DFT results

Within TASK, Y3ScO6 (space group No. 148) is found to have a hole effective mass mh* harmonically averaged over directions of 1.719 m_0. Within r²SCAN, Sr3In2O6 (space group No. 139) ((001)-plane biaxial strain: -0.75%) is found to have a hole effective mass mh* harmonically averaged over directions of 0.876 m_0, a strain-induced change in total energy of 1.550 meV/atom and a mean in-plane stress (negative in compression) of -1.910 GPa. Within mBJ, Ga2Al4P3As3 (space group No. 6) is found to have a hole effective mass mh* harmonically averaged over directions of 0.314 m_0. Sr2LiAgP2 (space group Pmm2) was studied in r²SCAN (remark: doubtful: the gap is so narrow that the bands may be inverted), where its hole effective mass mh* harmonically averaged over directions equals 0.435 m_0. ordered GaSi0.5Ge0.5O3 (space group No. 157) was studied in GGA-PBEsol, where its hole effective mass mh* harmonically averaged over directions equals 0.981 m_0. alpha-gallia (space group No. 167) was studied in r²SCAN, where its hole effective mass mh* harmonically averaged over directions equals 1.368 m_0. Within WC, trisilver phosphide (space group No. 221) is found to have a hole effective mass mh* harmonically averaged over directions of 0.610 m_0, an elastic stiffness coefficient c11 of 140.9 GPa, an elastic stiffness coefficient c12 of 11.70 GPa and an elastic stiffness coefficient c44 of -1.64 GPa. Within GGA-PBEsol, Ba2SnTe3 (space group No. 15) (under an applied pressure of 4.5 GPa) (remark: doubtful) is found to have a hole effective mass mh* harmonically averaged over directions of 0.475 m_0. Within r2SCAN-L, ordered In0.2Al0.8P0.8Sb0.2 (space group No. 160) (+3% biaxial strain in (0001), no Poisson relaxation) is found to have a hole effective mass mh* harmonically averaged over directions of 0.305 m_0, a strain-induced change in total energy of 21.36 meV/atom and a mean in-plane stress (negative in compression) of 4.771 GPa. Within GGA-PBEsol, MgPbZnSe3 (space group No. 186) (under an applied pressure of 6 GPa) is found to have a hole effective mass mh* harmonically averaged over directions of 0.496 m_0. Within GAM, C2Br3N (space group P21/c) (at 1.5 GPa) (remark: doubtful) is found to have a hole effective mass mh* harmonically averaged over directions of 2.828 m_0. Within r²SCAN, tungstic oxide (space group No. 113) (remark: doubtful) is found to have a hole effective mass mh* harmonically averaged over directions of 1.656 m_0.